We ran transition-state theory on optB88-vdW//r2SCAN+rVV10 (no better than guessing on published processes) on the initial uptake of bis(acetylacetonato)dioxomolybdenum with no inhibitor on clean Mo(110) surface versus an a-TiO₂ surface with 4.1 OH groups per nm² (at 10 Pa precursor) (remark: r2SCAN+rVV10 missed its lab check on sticking probabilities; first steps on ideal surfaces, not a film's selectivity; one patch of a glass that a learned potential made; this approach missed its lab check on selectivity; uptake on Mo(110) may be too high) and found that its log10 uptake rate on Mo(110) minus log10 uptake rate on TiO₂ at 150 °C is 0.0, its log10 uptake rate on Mo(110) minus log10 uptake rate on TiO₂ at 250 °C is 0.0 and its log10 uptake rate on Mo(110) minus log10 uptake rate on TiO₂ at 350 °C is 0.3.